First-principles data

When SrHg2Si2 (strontium mercury silicide) (space group Imm2) (+2.4% biaxial strain in the (001) plane) is calculated with DFT-PBEsol, the density of electronic states g(E) within roughly 0.2 eV on either side of the Fermi level is 0.343 states/eV per atom.